compound; method; P-I bond length (central atom to ligand) [Å]; intrinsic atomic orbital charge on the central P [e]; Bader partial charge on the P centre [e]
gaseous PI2; PBE0-D3(BJ); 2.412; 0.05; 0.28